Calculations on CH3NCH* on Hf/N-terminated HfN(100) with rev-vdW-DF2 (remark: the program warned about an electronic state) yield a shortest bond from adsorbate C to surface Hf of 2.34 Å, a shortest bond from adsorbate N to surface Hf of 2.29 Å, a longest C-H bond length within the adsorbate of 1.12 Å and a longest C-N bond length within the adsorbate of 1.46 Å.
Calculations on CpH adsorbed on Si-terminated HfSi(210) (axes b < c < a) with rev-vdW-DF2 yield a shortest bond from adsorbate C to surface Hf of 2.47 Å, a shortest bond from adsorbate C to surface Si of 1.96 Å and a longest C-C bond length within the adsorbate of 1.55 Å.
Calculations on NiCp2 adsorbed on hydroxylated monoclinic HfO2(-111), with 2.3 terminal OH and 2.3 bridging OH per nm² (molecular adsorbate, areal density 0.76 nm⁻²) with r2SCAN+rVV10 yield a shortest bond from adsorbate C to surface Hf of 2.79 Å, a largest change in Ni-C bond length on adsorption of 0.025 Å and a largest change in C-C bond length on adsorption of 0.014 Å.